Calculated properties

## bare C54-TiSi2(001), Si atom (bonded to 2 H and 2 N, and to Si and 2 Ti of the surface) of intact adsorbed SiH2(NHtBu)2, coverage 0.64 per nm²
r²SCAN on r²SCAN+rVV10 geometries results
remark: the thin slab distorts; the surface is metastable, as it has a lower form; at best metastable, as a reacted form is lower
initial-state Bader charge of Si (no core hole): 2.24 e
Bader charge of Si with the core hole (hole charge included): 1.35 e
adsorbate's uptake of Bader electrons in response to core ionisation (overstates the charge transfer): 1.14

## Si substituting for C near the SiO2/4H-SiC interfaces on the (0001) and (000-1) faces, model 3, 0.5 Å into the 4H-SiC from interface 2, the C face, (000-1), of 4H-SiC against SiO2, at a site bonded to 4 Si
TASK results
remark: one site in one model; one charge is only metastable; includes a wider rearrangement of the stack; not converged with the cell's size; the same calculation in HSE06 missed its lab check
Fermi level above the 4H-SiC VBM at which charge states +2 and +1 have equal formation energy: -1.14 eV

## bare (0001) surface of α-Al2O3, N atom (bonded to 2 C and Zr) of intact adsorbed ZrCp(NMe2)3, coverage 0.73 per nm²
HSE06 ΔSCF on r²SCAN+rVV10 geometries results
remark: not checked against measurements; partly dissociated, with a bond stretched by over 18%; at best metastable, as a reacted form is lower
N 1s CLS relative to gas-phase ZrCp(NMe2)3 reference (N bonded to 2 C and Zr, mean over 3 atoms): 0.07 eV

## OsAl (Pm-3m), iodine trapped by the aluminum vacancy, I next to 8 Os and 6 Al, including the vacancy's formation, I taken from I2 gas, removed Al referred to the pure element
r²SCAN+rVV10 on rescaled r²SCAN geometries results
remark: not checked against measurements
solution energy without ZPE correction: 4.55 eV
solution energy E_sol with r²SCAN ZPE: 4.58 eV

## a bilayer of H-MoSeTe (Se-Mo-Te from the bottom) on H-MoSeTe (Te-Mo-Se from the bottom) in AbA AcA stacking, sites lettered from the bottom, anions in capitals
optB86b-vdW results
remark: not checked against measurements; sensitive to the choice of valence shells
ΔE_tot w.r.t. AbA BaB stacking: 80.54 meV per unit cell
interlayer distance between facing atomic planes: 3.730 Å

## cubic (B1) ZnO with 4.17% Li on the cation sublattice and 2.08% compensating vacancies on the O sublattice, stress-free, one quasi-random Zn46Li2O47 cell
r²SCAN+rVV10 results
cell volume normalized per cation site: 19.17 Å³

## OH-terminated SiO2(101) (α-cristobalite, single silanols, 4.9 OH nm⁻²), etch step (*NH)SiF2(CH3) + HF(g) + NH3(g) → *NH2 + NH3(g) + SiF3(CH3)(g) (HF breaking the last Si-N back bond, with NH3 as the proton's relay), 1.63 nm² cell
r²SCAN+rVV10 results
remark: this method missed its lab check on barriers; a lower path may exist; a proton is already shared or passed in the adsorbed state
barrier height ΔE‡ above the adsorbed pre-reaction complex: 0.59 eV

## aqueous [In(C3H2O4)3]³⁻, octahedral, singlet, ligand bound by 6 carboxyl O; ligand, in any protonation state: malonate
ωB97M-V/SMD//B3LYP-D4 with 12 explicit outer waters results
net intrinsic atomic orbital charge of the outer-sphere water molecules: -0.75 e

## gas-phase dissociation Se(OiPr)2 → Se(OiPr) + OiPr
CCSD(T)//ωB97X-D3(BJ) results
remark: not checked against measurements
BDE at 0 K: 2.60 eV

## inward C diffusion at stepped Ru(10-15), 1.0 C atoms/nm², from its most stable site on the surface to that up to 2.15 Å deep
RPBE + harmonic transition-state theory on rescaled rev-vdW-DF2 geometries and vibrations results
remark: the same calculation in rev-vdW-DF2 missed its lab check; a lower route may have been missed
log10 of the rate coefficient in 1/s at 200 °C: 3.7
log10 of the rate coefficient in 1/s at 300 °C: 5.3
log10 of the rate coefficient in 1/s at 400 °C: 6.4

## near-interface Ge dangling bond with three Ge–Si back bonds in the SiO2/unstrained Si0.75Ge0.25(001) system, 0.5 Å into the Si0.75Ge0.25 from interface 2, total charge 0, reaction: Ge• + NH3 → Ge-NH2 + H
HISS results
remark: one path at one site in one model; the bonds that change differ from those named; the released atom ends up bonded, not free; an end point may not be fully relaxed; the products have a lower arrangement; not checked against measurements
backward barrier: 0.47 eV

## ordered Hf0.5Zr0.5O2 (Pc), defect pair of a vacancy on the oxygen sublattice and a silicon-on-hafnium substitution, on the O site with 2 Hf + 2 Zr neighbours at a mean 2.19 Å, net spin 1 μB at charge +1 and 0 μB at charge 0, in a metastable form at charge 0
DFT (r2SCAN) results
remark: one charge is never the lowest (negative U)
ΔQ (+1/0): 2.17 amu^½ Å
peak atomic displacement for the +1/0 charge-state pair: 0.10 Å

## reactant complex of the gas-phase ligand exchange Mo(CH2CHCH2)Cp(CO)2 + Al(CH3)3 → Mo(CH3)Cp(CO)2 + Al(CH2CHCH2)(CH3)2, singlet
ωB97M-V//ωB97X-D3(BJ) results
remark: not checked against measurements
enthalpy at 298 K with respect to the infinitely separated reactants: -27.7 kJ mol⁻¹

## gas-phase ligand exchange between Al(C2H5)3 and SiCl(CH3)3 to form Al(C2H5)2Cl and Si(CH2CH3)(CH3)3
transition-state theory with Eckart tunneling on PBE0-D3(BJ)//ωB97X-D3(BJ) results
remark: not checked against measurements
log10 rate constant (cm3 molecule-1 s-1, 100 °C, high-P limit): -27.3
log10 rate constant (cm3 molecule-1 s-1, 200 °C, high-P limit): -25.0
log10 rate constant (cm3 molecule-1 s-1, 300 °C, high-P limit): -23.4
log10 rate constant (cm3 molecule-1 s-1, 400 °C, high-P limit): -22.2

## 1st TS for Si-O cleavage with OH⁻(aq) as the etching species and the Si(OSiH3)F2-OSiH3 cluster standing in for SiO2, 2 further explicit waters, etchant at 1 mol/L, associative path; at this point: Si-O forms and H transfer
ωB97M-V/SMD//B3LYP-D4 results
Si–O(leaving group) Wiberg bond index: 0.76
IAO atomic charge at the Si centre: 2.03 e
intrinsic atomic orbital (IAO) charge of the departing oxygen: -1.01 e
Si-O Wiberg bond order (forming bond): 0.14

## RhCl3 + PH3 → Rh(PH2)Cl2 + HCl (gas-phase protonolysis)
ωB97X-D3(BJ) results
H–P interatomic distance for the bond undergoing reaction in the second reactant: 1.42 Å
Mayer bond order of the reacting H-P bond in the second reactant: 0.98